Simulation summary

Ta8Ir (I4/mmm, #139) by SevenNet-l3i5 (machine-learned potential) -> energy of formation -0.17 eV per atom
YLuH4 (P4/mmm), 1 + 1 superlattice by DFT-PBEsol -> energy of formation -0.77 eV per atom
Mo3Se4Te2 (P-3m1, #164) by DFT (LDA) -> energy of formation -0.36 eV per atom
Ba2SrW2O9 (R-3m, #166) by DFT-PBEsol -> energy of formation -2.76 eV per atom
CsLiTeBr6 (P312, #149) by DFT (LDA) -> energy of formation -1.24 eV per atom
NbWVC3 (Cm) by r2SCAN+SOC -> energy of formation -0.19 eV per atom
WAlSe2S2 (Cmmm) by optB88-vdW -> energy of formation -0.57 eV per atom
LiAuGe2 (P-6m2, #187) by DFT-PBEsol -> energy of formation 0.52 eV per atom
CaPb2F6 (Immm, #71) by DFT-PBEsol -> energy of formation -2.87 eV per atom
Nb6C2N (P312, #149) by MACE-MPA-0 (machine-learned potential) -> energy of formation -0.61 eV per atom
Zr2MoAu (Fm-3m, #225) by PET-OMat-S (machine-learned potential) -> energy of formation -0.28 eV per atom
Ge2BiSbS5 (Cm) by DFT-r2SCAN -> energy of formation -0.25 eV per atom
Cd2Zn3STe4 (R3m, #160) by PET-MAD-S 1.6 (machine-learned potential) -> energy of formation -0.59 eV per atom
MgPbCdSnTe4 (P2/m, #10) by SevenNet-0 (machine-learned potential) -> energy of formation -0.47 eV per atom
MgAg2GeTe4 (I-42m, #121) by DFT (LDA) -> energy of formation -0.18 eV per atom
Pd3Si2 (R-3m) by DFT-PBEsol -> energy of formation -0.46 eV per atom
InGa2Bi3 (I-4m2, #119) by SG4 -> energy of formation 0.11 eV per atom
Y2NiZn (Amm2) by rev-vdW-DF2 -> energy of formation -0.39 eV per atom
SrCaSn2TeS3 (Pm, #6) by DFT-r2SCAN -> energy of formation -1.29 eV per atom
Be2Mg2Se3S (Cm, #8) by DFT-PBEsol -> energy of formation -1.01 eV per atom
Ag2TeBr6 (R-3, #148) by r2SCAN+D3(BJ) -> energy of formation -0.60 eV per atom
antimony orthophosphate (Cmcm, #63) by DFT-r2SCAN -> energy of formation -1.97 eV per atom
CeSH (P63/mmc, #194) by DFT-r2SCAN -> energy of formation -1.73 eV per atom
Al2PAs (R3m, #160) by PET-OMat-S+D3(BJ) (machine-learned potential) -> energy of formation -0.49 eV per atom